In3GeO6 (space group Cmc21), (130) facet; r2SCAN; surface energy σ: 0.52 J m-2